Compound; Symmetry; Case; Theory; Remark; Result
adsorbed CH on the (111) surface of molybdenum; -; cell cross-section 1.2 nm^2; rev-vdW-DF2; -; "work function at a coverage of 0.8 per nm² 4.19 eV; mean Bader charge per adsorbate at 0.8 per nm² -1.03 e; work function at a coverage of 3.3 per nm² 3.97 eV; mean Bader charge per adsorbate at 3.3 per nm² -1.06 e; work function at a coverage of 5.8 per nm² 3.78 eV; mean Bader charge per adsorbate at 5.8 per nm² -1.06 e"
Ge-doped polar orthorhombic ZrO2 (Pca2₁) with Ge on 3.12% of cation sites; -; fully relaxed, one Zr31GeO64 SQS, lowest unconstrained polarization switching pathway found for 32 f.u.; DFT-LDA; not checked against measurements; ferroelectric switching energy barrier 18.0 meV per formula unit
amorphous In-Ga-Zn oxide (In:Ga:Zn = 1:2:1); -; "O atom (neighbours Ga at 1.89 Å (which has 4 O), Zn at 2.06 Å (4 O), In at 2.11 Å (5 O), In at 2.54 Å (6 O); 3.25 Å from the defect) at interstitial H (charge -1; as H on metal; nearest metals Zn at 1.5 Å, Ga at 2.1 Å, In at 3.3 Å, Zn at 3.4 Å and Ga at 3.5 Å)"; r²SCAN ΔSCF; "not checked against measurements; a learned potential made the glass; usually not the lowest form at this charge; includes a lasting rearrangement of the glass; without the cell's charged background, about 0.2 eV higher per unit of positive charge"; O 1s XPS binding energy shift vs. the mean over O atoms in the defect-free film 0.02 eV
low-density non-crystalline InGaZnO4 (mass density 4.75 g/cm³); -; Zn atom (bonded to 4 O at 1.92 to 2.07 Å), sample 7, generated by quenching, no defect introduced; LAK on r²SCAN geometries; "such values missed their lab check; a learned potential made the glass"; zinc-67 quadrupolar coupling C_Q 45.4 MHz
AlMe3 adsorbed on Ge(100)-(2×1), with one OH and one H on each dimer, and every OH on the same side of the row; -; coverage 0.78 per nm², reacted: split into AlC2H7O (with OH from the surface, on O) and CH3 (on Ge), 1 Al-C bond opened; rev-vdW-DF2//r²SCAN+rVV10; "not checked against measurements; counts from the monomer, though the vapour can be largely dimers; other products may be lower"; reaction energy for chemisorption from the gas, with reaction at the surface (negative = exothermic) -2.45 eV
amorphous Ga-Zn oxide (Ga:Zn = 1:5); -; "Ga atom (bonded to 4 O; 3.97 Å from the defect) at interstitial H (charge +1; as a hydroxyl; nearest metals Zn at 2.4 Å, Zn at 2.5 Å, Zn at 2.5 Å, Zn at 2.6 Å and Zn at 2.6 Å)"; r2SCAN meta-GGA; "not checked against measurements; a learned potential made the glass; without the cell's charged background, about 0.2 eV higher per unit of positive charge; with the core hole its sign may differ"; "Ga 1s XPS binding energy shift (initial-state approximation) referenced to the mean of all Ga sites in the defect-free film 0.18 eV; Ga 1s binding energy shift without final-state effects, relative to the same atom in the absence of the defect 0.48 eV"
gas-phase dissociative electron attachment e⁻ + Ru(allyl)Br → Ru(allyl) + Br⁻; -; -; r²SCAN-D4//ωB97X-D3(BJ); not checked against measurements; minimum energy thermochemically required for the reaction at 0 K 0.52 eV
shorted MIM structure with TiC(001) plates and a (001)-oriented P4mm BaTiO3 insulator; -; 16 cation planes thick, ending in TiO2 below and BaO above, rock-salt TiC strained to fit the film, abrupt single-domain model, polarized toward the top interface; PBEsol on r²SCAN+rVV10 geometries; "the same calculation in HSE06 missed its lab check; the electrode is strained by up to 8.2%; a band edge may be pinned at the Fermi level"; "electron barrier Φe at the interface with negative bound polarization charge 0.64 eV; φBn at the interface where P points from the film into the electrode 0.21 eV; φBp at the interface where P points from the electrode into the film 1.17 eV; Schottky barrier for holes ΦBp (P toward the contact) 1.61 eV"
gas-phase dissociative electron attachment e⁻ + GaMe(NMe3) → Ga(NMe3) + CH3⁻; -; -; PBE0-D3(BJ)//ωB97X-D3(BJ); not checked against measurements; minimum energy thermochemically required for the reaction at 0 K 2.61 eV
layered hexagonal (held flat) ZnO with uncompensated vacancies on 6.25% of the O sites; -; stress-free, Zn48O45 cell; r2SCAN meta-GGA; the same calculation in HSE06 missed its lab check; calculated band gap Eg (counting any defect levels) 1.75 eV
the gas-phase dissociative electron attachment e⁻ + TiHF2 → TiHF + F⁻; -; -; r²SCAN-D4//ωB97X-D3(BJ); not checked against measurements; minimum energy thermochemically required for the reaction at 0 K 3.18 eV
wurtzite BeO; P6_3mc; point defect Li_Be, charge state -1, free-carrier scattering neglected, defect concentration 1 × 10²⁰ cm⁻³, directionally averaged; PBEsol (partly with r²SCAN force constants) + T-matrix and Boltzmann transport; "the same calculation in r2SCAN missed its lab check on dopants that give free carriers; the defect's scattering is probably a little low"; "lattice thermal conductivity κL at 200 K 404 W/(m K); lattice thermal conductivity κL at 400 K 181 W/(m K); lattice thermal conductivity κL at 600 K 118 W/(m K)"